{"formula": "Bi2GeS", "sg": "I-42d", "xc": "SG4", "remark": "doubtful: it relaxed to a cell whose proportions differ from the given one's by over 8%", "formation energy [eV per atom]": 0.3}
{"formula": "Fe3Co4Ge", "sg": "P4/mmm", "xc": "r2SCAN+rVV10", "formation energy [eV per atom]": -0.2}
{"formula": "ordered Hf₀.₅Zr₀.₅Co₂", "sg": "F-43m, No. 216", "xc": "DFT-r2SCAN", "formation energy [eV per atom]": -0.2}
{"formula": "RaTe3", "sg": "P-421m", "xc": "DFT-r2SCAN", "formation energy [eV per atom]": -1.0}
{"formula": "AuSr₂As", "sg": "R-3m, No. 166", "xc": "TPSS", "formation energy [eV per atom]": -0.9}
{"formula": "PtRh₂LaB", "sg": "P4/mmm, No. 123", "xc": "PET-OMat-S (machine-learned potential)", "formation energy [eV per atom]": -0.8}
{"formula": "ordered LaPtSb₀.₂₅As₀.₇₅", "sg": "Imm2, No. 44", "xc": "r2SCAN-L", "remark": "doubtful: it includes the strain energy of another functional's geometry", "formation energy [eV per atom]": -1.3}
{"formula": "ZnSc₂O₄", "sg": "R3m, No. 160", "xc": "r2SCAN-L", "formation energy [eV per atom]": -3.0}
{"formula": "Mg₆CdS₇", "sg": "R3m, No. 160", "xc": "r2SCAN+rVV10", "formation energy [eV per atom]": -1.6}
{"formula": "silver thioarsenate", "sg": "I-42m, No. 121", "xc": "SevenNet-0 (machine-learned potential)", "formation energy [eV per atom]": -0.1}
{"formula": "NbS₂Br₂", "sg": "P-1, No. 2", "xc": "r2SCAN+D3(BJ)", "formation energy [eV per atom]": -1.2}
{"formula": "AuInSb₂", "sg": "Cmmm, No. 65", "xc": "PET-MAD-S 1.6 (machine-learned potential)", "formation energy [eV per atom]": -0.1}
{"formula": "NiPtCo₄", "sg": "P6/mmm, No. 191", "xc": "DFT-HSE06", "formation energy [eV per atom]": -0.2}
{"formula": "Ca₃At₂I₄", "sg": "P-1, No. 2", "xc": "r2SCAN-L", "remark": "doubtful: it includes the strain energy of another functional's geometry", "formation energy [eV per atom]": -1.9}
{"formula": "IrRhMo₂", "sg": "Pmmm, No. 47", "xc": "DFT-HSE06", "remark": "doubtful: it includes the strain energy of another functional's geometry", "formation energy [eV per atom]": -0.3}
{"formula": "Cd₃BeMg₂Te₆", "sg": "P3m1, No. 156", "xc": "DFT-r2SCAN", "formation energy [eV per atom]": -0.7}